Simulation summary

r2SCAN+rVV10 with HSE06 band edges gives a Se(Hg) center in Hg4BeSe5 (space group I-4, No. 82) (remark: further charges may be stable) a (+2/+1) level relative to the valence band maximum of 0.15 eV, a (+2/+1) level's depth below the conduction band minimum of 0.46 eV, a (+1/0) level relative to the valence band maximum of 0.18 eV and a (+1/0) level's depth below the conduction band minimum of 0.43 eV.
r2SCAN with HSE06 band edges gives Sn on Zn's site in Zn2Sn2AsP3 (space group C2) a zero-phonon line energy E_ZPL for capture of a hole by the defect with charge +1 of 1.21 eV, a Franck-Condon shift dFC for capture of a hole by a center of charge +1 of 0.30 eV, a ⟨ħω⟩ (h⁺ capture, initial q = +1) of 29 meV, a Huang–Rhys factor (lower bound) for hole capture in the +1 charge state of 10.6, a classical hole capture barrier (q = +1) of 0.68 eV and a peak emission energy Eem for hole capture at charge +1 (if radiative) of 0.91 eV.
HSE predicts that the F(O)–Mg(Ga) complex in β-Ga2O3 has an Eb for F(O)⁺¹ + Mg(Ga)⁰ → (F(O)–Mg(Ga))⁺¹ (> 0 is attractive) of 0.44 eV and an Eb for F(O)⁺¹ + Mg(Ga)⁻¹ → (F(O)–Mg(Ga))⁰ (> 0 is attractive) of 0.75 eV.
r²SCAN gives the (10-10) surface of LaGaTeO6 (space group P-31c) (ending in Ga (out of GaTe) over half a plane of O, half a plane of O, Te (out of GaTe) and La2O4, from the bulk band edges) an IP of 7.30 eV.
r2SCAN with HSE06 band edges predicts that a Zn(Mg) center in Mg3ZnS4 (space group P-43m, No. 215) has a N_unpaired (q = +1) of 1 and a N_unpaired (q = 0) of 0.00.
r²SCAN gives the (0 0 1) surface of SmEr3S6 (space group P21/m, No. 11) (outermost layer S, subsurface Er, from the bulk band edges) (remark: 4f levels left out) an IP of 5.20 eV.
r²SCAN predicts that the (0 0 1) surface of Li3Ta12O31 (space group Pm, No. 6) (outermost layer O, subsurface LiTaO2, TaO, O and O) has a work function of 4.37 eV.
HSE predicts that a random solid solution of Sn0.762Pt0.238Se2 (space group P-3m1, No. 164) has a calculated band-gap energy of 1.34 eV.
r²SCAN predicts that the (0 1 1) surface of Hf3B4 (space group Immm, No. 71) (outermost layer half a layer of Hf, subsurface Hf and B) has a surface formation energy of 3.55 J/m2.
HSE predicts that an As(S) center in Zn3P2S8 (space group P-4n2, No. 118) (Wyck. 8i, x/a = 0.02, y/b = 0.75, z/c = 0.86) has a (+1/0) level relative to the valence band maximum of 0.82 eV, a (+1/0) level's depth below the conduction band minimum of 2.64 eV, a (0/−1) level relative to the valence band maximum of 1.45 eV and a (0/−1) level's depth below the conduction band minimum of 2.01 eV.
HSE gives a Cd(Ag) center in Ag6Mo10O33 (space group P-1, No. 2) (Wyck. 2i, x/a = 0.49, y/b = 0.45, z/c = 0.76) (remark: further charges may be stable) a (+1/0) level relative to the valence band maximum of 2.49 eV and a (+1/0) level's depth below the conduction band minimum of 0.62 eV.
r²SCAN predicts that the (1 0 0) surface of CaMgGe (space group Pnma, No. 62) (outermost layer Ca, subsurface Mg) has a surface formation energy of 0.88 J/m2.
r²SCAN gives the (01-12) surface of Y3Ag2Al7 (space group R-3m, No. 166) (outermost layer AgAl2, subsurface Y) a work function of 3.82 eV.
r²SCAN gives a random solid solution of Fe0.75La0.25Pd3 (space group Pm-3m, No. 221) a heat of mixing of 50.4 meV atom⁻¹, a regular-solution interaction parameter of 1.076 eV per shared site, a net spin magnetic moment per atom of 0.83 μB/atom, a volumetric mass density of 10.64 g/cm^3 and a deviation from Vegard's law, (V − V_Vegard)/V_Vegard of 0.6 %.
r2SCAN with HSE06 band edges predicts that C on Pb's site in Ca2Pb (space group Pnma) (in the growth that favours it most) has a formation energy (EF = Eg/2) of 2.03 eV.
r2SCAN+rVV10 with HSE06 band edges predicts that a V(Cd) center in CsYCdSe3 (space group Cmcm, No. 63) (remark: further charges may be stable) has a luminescence band width at 300 K for capture of an electron by the defect with charge -1 of 0.44 eV.
HSE predicts that a V(Si) center in pabstite (BaSnSi3O9) (remark: further charges may be stable) has a (+2/0) level relative to the valence band maximum of 1.81 eV, a (+2/0) level's depth below the conduction band minimum of 3.99 eV, a (0/−1) level relative to the valence band maximum of 2.30 eV, a (0/−1) level's depth below the conduction band minimum of 3.50 eV, a (−1/−2) level relative to the valence band maximum of 3.19 eV and a (−1/−2) level's depth below the conduction band minimum of 2.61 eV.
r2SCAN+rVV10 with HSE06 band edges predicts that a P(Si) center in Ag2MgSiTe4 (space group I-42m, No. 121) (in the growth environment that most promotes this defect) has a formation energy (EF = Eg/2) of 1.58 eV.
r2SCAN with HSE06 band edges predicts that a V(Sr) center in Sr3Ga3SbSi2O14 (space group P321, No. 150) (in the growth environment that most promotes this defect) has an E_form at the VBM (q = +1) of 4.03 eV, an E_form at the VBM (q = -1) of 5.88 eV and an E_form at the VBM (q = -2) of 7.88 eV.
HSE gives the Si(Ga)–V(As) complex in CuAu-I ordered InGaAs2 (long-range-ordered alloy) an Eb for EF at the VBM (> 0 is attractive) of -0.68 eV, an Eb for EF at midgap (> 0 is attractive) of -0.46 eV, an Eb for EF at the CBM (> 0 is attractive) of 0.12 eV and an Eb for neutral pair from neutral constituents (> 0 is attractive) of 0.12 eV.
DD-RSH-CAM gives a P(Se) center in Na2Se3 (space group Pnma, No. 62) (Wyckoff site 4c, atomic coordinates 0.38, 0.25, 0.2) a (+1/0) level relative to the valence band maximum of 0.31 eV, a (+1/0) level's depth below the conduction band minimum of 1.49 eV, a (0/−1) level relative to the valence band maximum of 1.61 eV and a (0/−1) level's depth below the conduction band minimum of 0.19 eV.
HSE gives the (1 1 0) surface of Sr2MgRhO6 (space group I4/m, No. 87) (outermost layer O, subsurface MgRhO2, from the bulk band edges) a CBM depth below vacuum of 5.69 eV.
r²SCAN gives the Sc(Hf)–Ti(Hf) complex in HfZrO4 (space group Pc, No. 7) (long-range-ordered alloy) (remark: the host may rearrange around Sc_Hf–Ti_Hf(+1)) a (+1/0) level relative to the valence band maximum of -0.13 eV.
r²SCAN predicts that the (1 0 3) surface of CaAu4Al8Si (space group P4mm, No. 99) (outermost layer Al, subsurface Al and Au) has a work function of 4.01 eV.